Computed values

1. cyclo-C(CH2)CHCHCHCH adsorbed on Rh(211): rev-vdW-DF2 minimum adsorbate–surface C–Rh distance 2.10 Å, longest intra-adsorbate C-C bond length 1.48 Å